{"compound": "tetragonal ZnIn", "space_group": "I41/amd", "method": "GGA-PBEsol", "volume [Å³/atom]": 19.9}